r2SCAN+rVV10 with HSE06 band edges gives P2₁/c Ag₂SiS₃ (001)/Pn3̄m SiC₂N₄ (110), coincidence cell 2 a valence band offset (film relative to the substrate) of 2.40 eV and a conduction band offset (film relative to the substrate) of -0.651 eV.
r2SCAN+rVV10 gives P63/mmc Zr(10-10) on Cmcm CaSO4(001) a shortest film–substrate distance of 2.25 Å and an interface dipole (ID) of 0.974 eV.
r2SCAN+rVV10 with HSE06 band edges gives Pm3̄m KHgF₃ (110)/Fd3̄m La₂Hf₂O₇ (110) a valence band offset (film relative to the substrate) of -0.559 eV and a conduction band offset (film relative to the substrate) of -4.30 eV.
r2SCAN+rVV10 predicts that R32 Ni₃S₂ (101̄1) with a R32 Ni₃Se₂ (101̄1) overlayer has an ideal work of separation (W_sep) of 1.82 J/m^2, a shortest film–substrate distance of 2.26 Å and a work function difference (film minus the substrate) of -0.0207 eV.
r2SCAN+rVV10 with HSE06 band edges predicts that I4̄2d CuBS₂ (101)/P3₂21 SiO₂ (101̄0) has a valence band offset (film relative to the substrate) of 3.70 eV.
r2SCAN+rVV10 with HSE06 band edges predicts that F4̄3m GaP (100)/I4̄2d CaGeN₂ (001) has a valence band offset (film relative to the substrate) of 1.13 eV and a conduction band offset (film relative to the substrate) of -0.669 eV.
r2SCAN+rVV10 predicts that P6₃/mmc BN (0001) with a Fm3̄m SrSe (100) overlayer has an ideal work of separation (W_sep) of 0.323 J/m^2, a shortest film–substrate distance of 3.48 Å and an interface dipole (ID) of 0.345 eV.
r2SCAN+rVV10 predicts that Fm3̄m K₂Pt (111) with a Pm3̄m NiAl (111) overlayer (remark: this method failed a lab check: work of separation) has an ideal work of separation (W_sep) of 1.80 J/m^2.
r2SCAN+rVV10 predicts that I4₁/a CaWO₄ (112) with a R3̄m PdCoO₂ (0001) overlayer, coincidence cell 3 has a shortest film–substrate distance of 1.90 Å and an interface dipole (ID) of 0.433 eV.
r2SCAN+rVV10 with HSE06 band edges gives P42/mnm RuO2(101) on C2/m Al2O3(100) (remark: this method failed a lab check: a barrier's change between two metals on one substrate) a Schottky barrier Φn of 3.88 eV and a Schottky barrier Φp of 2.76 eV.
r2SCAN+rVV10 gives Fm3̄m Ag (100) with a C2/c Pd₅B₂ (100) overlayer, coincidence cell 4 an ideal work of separation (W_sep) of 2.49 J/m^2, a shortest film–substrate distance of 2.58 Å and a work function difference (film minus the substrate) of 0.257 eV.
HSE06+SOC gives the In₀.₁₂₅Al₀.₈₇₅N–Al₀.₂₅Ga₀.₇₅N heterointerface, pseudomorphic on GaN(0001) (remark: this method failed a lab check: barrier for holes) a valence band offset (first layer relative to the second layer) of -0.301 eV.
r2SCAN+rVV10 predicts that P21/m HfSe3(001) on Fm-3m Cs2SnCl6(110) has an ideal work of separation (W_sep) of 0.184 J/m^2, a shortest film–substrate distance of 3.48 Å and an interface dipole (ID) of -0.0333 eV.
r2SCAN+rVV10 with HSE06 band edges gives I4̄2d AgAlTe₂ (101)/P2₁2₁2₁ KAs (001) a valence band offset (film relative to the substrate) of -0.953 eV and a conduction band offset (film relative to the substrate) of -0.337 eV.
r2SCAN+rVV10 predicts that P31c Ge₃N₄ (101̄0) with a Cmcm InVO₄ (001) overlayer has an ideal work of separation (W_sep) of 1.69 J/m^2, a shortest film–substrate distance of 1.76 Å and an interface dipole (ID) of 0.598 eV.
r2SCAN+rVV10 with HSE06 band edges gives P42/nmc ZrO2(100) on P42/nmc HfO2(100), fit 3 a valence band offset (film relative to the substrate) of -0.132 eV and a conduction band offset (film relative to the substrate) of -0.745 eV.
r2SCAN+rVV10 predicts that P3₁21 BeF₂ (101̄0) with a R3̄c FeBO₃ (101̄1) overlayer has a shortest film–substrate distance of 1.63 Å and an interface dipole (ID) of -1.42 eV.
r2SCAN+rVV10 gives I-42d CdGeAs2(101) on F-43m BN(110) an ideal work of separation (W_sep) of 0.373 J/m^2, a shortest film–substrate distance of 2.21 Å and an interface dipole (ID) of -0.386 eV.
DFT (r2SCAN) predicts that wurtzite-derived Mg₂SbN₃ [Cmc2₁] has a calculated density of 4.35 g/cm^3, a signed distance to the hull of all other phases (positive above) of -14 meV/atom and an E_coh per atom of 3.92 eV per atom.
r2SCAN+rVV10 gives Fm3̄m TiC (100) with a Pm3̄m VRh₃ (100) overlayer an ideal work of separation (W_sep) of 4.12 J/m^2, a shortest film–substrate distance of 2.02 Å and a work function difference (film minus the substrate) of 0.322 eV.
r2SCAN+rVV10 gives Fm3̄m TiC (100) with a P6₃/mmc Cd (0001) overlayer an ideal work of separation (W_sep) of 1.33 J/m^2, a shortest film–substrate distance of 2.31 Å and a work function difference (film minus the substrate) of -0.514 eV.
DFT (r2SCAN) gives Cu2HfIn [Fm-3m] (partner: Zn(0001), face: (1 1 0)) an adhesion work on the Zn(0001) surface (r2SCAN meta-GGA) of 1.56 J/m^2, a ratio of work of adhesion to work of cohesion for the interface with Zn(0001) (DFT-r2SCAN) of 2.004 and a specific interfacial energy in contact with zinc (0001) using the r2SCAN functional of 0.40 J/m^2.
r2SCAN+rVV10 gives F4̄3m AlAs (110) with a Pm3̄m YAg (110) overlayer a shortest film–substrate distance of 2.70 Å and an interface dipole (ID) of -0.949 eV.
DFT (r2SCAN) predicts that amorphous Ga0.9Hf0.1O1.13N0.28 on GaN (remark: a learned potential made the glass) has a density of the dielectric of 5.48 g/cm^3 and a high-frequency dielectric constant of the insulator of 3.84.
DFT (r2SCAN) predicts that monoclinic Ti₅N₂ [C2/c] has a formation energy of -1.2 eV per atom.
r2SCAN with HSE06 band edges gives a film of Sc on In₂AsP (110) (remark: this method failed a lab check: a barrier's change between two contacts on one III–V crystal; this method failed a lab check: a barrier's change between two nitrides or other such compounds on Si or Ge) a Schottky barrier Φn of -0.0785 eV and a Schottky barrier Φp of 0.829 eV.
r2SCAN+rVV10 gives P6₃/mmc BaNiO₃ (101̄0) with a Fm3̄m Pt (111) overlayer (remark: this method failed a lab check: work of separation) an ideal work of separation (W_sep) of 0.824 J/m^2.
HSE06 with r2SCAN's spin-orbit shift predicts that MgPSe₃/MoSTe bilayer has a calculated Eg(bottom layer) of 1.49 eV and a calculated Eg(top layer) of 3.04 eV.
r2SCAN+rVV10 gives Pmc2₁ AlGaN₂ (010) [wurtzite (10-10)] with an I4/mmm WSi₂ (001) overlayer (remark: this method failed a lab check: work of separation) an ideal work of separation (W_sep) of 3.11 J/m^2.
r2SCAN+rVV10 predicts that I4/mmm TiAl₃ (112) with an I4/mmm In (001) overlayer, coincidence cell 2 has an ideal work of separation (W_sep) of 1.56 J/m^2, a shortest film–substrate distance of 2.85 Å and a work function difference (film minus the substrate) of -0.174 eV.
r2SCAN+D4 gives triclinic AsTeSe₂ [P1] a calculated density of 4.45 g/cm^3 and a signed distance to the hull of all other phases (positive above) of 58 meV/atom.
r2SCAN+rVV10 with HSE06 band edges gives I4̄2m Cu₂CdSnS₄ (001)/Fm3̄m YN (100) a valence band offset (film relative to the substrate) of -0.408 eV and a conduction band offset (film relative to the substrate) of -0.403 eV.